DFT results

PbSiGe₂ in P3m1, trigonal, (112̄0) surface, 8.5 Å film by GGA-PBE -> surface energy 0.44 J/m²